DFT results

Crystal & Symmetry & Case & Method & Remark & Result & observed \\
\hline
orthorhombic AgY4S2 & Cmcm & - & DFT-r2SCAN & another defect is cheaper & energy cost of the most favourable interchange of two atoms of different species 3.58 eV & - \\
Heusler Co2TiAl & Fm-3m & neutral Co vacancy, Co-rich & DFT-r2SCAN & - & ΔE_f 1.51 eV & - \\
hexagonal Te2Se & P63mc & - & r²SCAN+D4 & - & ΔH_f 0.04 eV atom⁻¹ & - \\
(0 0 1)-oriented tetragonal InZnCu14 surface & P4/mmm & - & DFT-r2SCAN & - & γ_surf 1.35 J m⁻² & - \\
hexagonal Ca2K2Si2O7 & P63/mcm & - & DFT-HSE06 & - & theoretical smallest direct gap 4.55 eV & - \\
(1 0 0)-oriented cubic GaSc3C surface & Pm-3m & - & DFT-r2SCAN & - & γ_surf 1.58 J m⁻² & - \\
orthorhombic yttrium chromite (YCrO3) & Pnma & - & DFT-HSE06 & - & theoretical smallest direct gap 4.51 eV; mass density 5.78 g/cm^3; decomposition energy ΔE_d (compound minus competing phases) -47 meV atom⁻¹ & density = 5.746 g/cm³ (perovskite, from unit-cell volume) \\
tetragonal AgCu & P4/nmm & interstitial B atom (B(i)) & DFT-r2SCAN & - & E_b of one added B atom -1.31 eV; relaxation volume of one B interstitial 11.8 Å³; change in total cell magnetisation on addition of one boron atom 0.00 Bohr magnetons & - \\
monoclinic AuMnO2 & C2/m & - & r²SCANh & - & ΔH_f -1.35 eV atom⁻¹ & - \\
(0 4 1)-oriented orthorhombic AlAu2Ag5 surface & Pbam & - & DFT-r2SCAN & - & WF 4.62 eV & - \\
monoclinic V8In7NiO32 & C2/m & - & DFT-r2SCAN & - & V/N 13.3 A^3/atom & - \\
triclinic Dy12Ge5S28 & P1 & - & r²SCAN+rVV10 & 4f moments left out & magnetic moment per atom 0.00 μB/atom & - \\
ilmenite-type CuVO3 & R-3 & - & DFT-HSE06 & - & theoretical band gap 1.45 eV & - \\
(1 0 0)-oriented monoclinic Sc5Ge2 surface & C2/c & - & r²SCAN+rVV10 & - & γ_surf 1.53 J m⁻² & - \\
cubic AlTi3C4 & Pm-3m & Sn at infinite dilution & DFT-r2SCAN & - & solution energy of Sn 2.06 eV; heat of solution of tin at its solubility limit 2.06 eV; ΔV_rel(Sn) 6.7 Å³ & - \\
orthorhombic BeSiAsP & I212121 & - & DFT-HSE06 & - & theoretical smallest direct gap 1.71 eV & - \\
triclinic CrBi14O24 & P1 & - & DFT-HSE06 & - & theoretical band gap 3.22 eV & - \\
monoclinic AlLa2Ge2 & C2/c & - & DFT-r2SCAN & - & magnetic moment per atom 0.13 μB/atom & - \\
Ca2AgSi2 & C2/m & - & DFT-r2SCAN & - & mass density 3.68 g/cm^3; decomposition energy ΔE_d (compound minus competing phases) 12 meV atom⁻¹; energy of cohesion 3.78 eV atom⁻¹; DOS at E_F 0.31 per eV per atom & - \\
(0 1 0)-oriented wurtz-stannite CdAg2GeS4 surface & - & - & r²SCAN+rVV10 & - & χ (semilocal DFT) 4.63 eV; ionisation energy I at the semilocal level 5.69 eV & - \\
hexagonal IrLa2Si3 & P6/mmm & - & DFT-r2SCAN & - & shear modulus G 65 GPa; modulus of elasticity 161 GPa & - \\
(0001)-oriented hexagonal Ti2CSe surface & P63/mmc & - & DFT-r2SCAN & - & H2 adsorption energy ΔE_ads in the molecular state from r2SCAN -0.26 eV & - \\
tetragonal lithium scandate (LiScO2) & I41/amd & - & DD-r²SCANH & - & theoretical band gap 6.94 eV & - \\
(1 1 0)-oriented tetragonal BeCu2GeS4 surface & I-42m & - & DFT-r2SCAN & may be polar & γ_surf 0.58 J m⁻² & - \\
Ca3PI3 & I4132 & - & DFT-r2SCAN & - & magnetic moment per atom 0.00 μB/atom & - \\
triclinic EuLa8Ba3F32 & P1 & - & PBE0 & - & theoretical band gap 4.68 eV & - \\
tetragonal Zn3Ni4Mn & P4/mmm & - & DFT-r2SCAN & - & mass density 8.61 g/cm^3; decomposition energy ΔE_d (compound minus competing phases) 15 meV atom⁻¹; energy of cohesion 3.53 eV atom⁻¹; DOS at E_F 0.32 per eV per atom & - \\
scheelite-type dysprosium niobate & - & interstitial Fe atom (Fe(i)) & r²SCAN, against HSE06's band edges & 4f levels left out & donor energy level below the bottom of the conduction band 1.37 eV; ionization energy of the deepest defect level, measured from the nearer band edge 2.24 eV & - \\
NiYbSb half-Heusler & - & - & r²SCAN+rVV10 & the magnetic order is undecided & site magnetic moment (max.) 0.52 Bohr magnetons; saturation magnetization 0.00 T; absolute value of the spin polarization at E_F 0.00 % & - \\
Cu2GeTe3 & Imm2 & compare: mixture & RPBE against the same mixture relaxed again & - & energy above the competing-phase mixture (RPBE) 11 meV atom⁻¹ & - \\
rhombohedral Pd3Co2 & R-3m & - & DFT-r2SCAN & - & mean formation energy of a set of vacancies 1.30 eV & - \\
SrAg5 & P6/mmm & (11-21) surface & DFT-r2SCAN & - & γ_surf 0.82 J m⁻² & - \\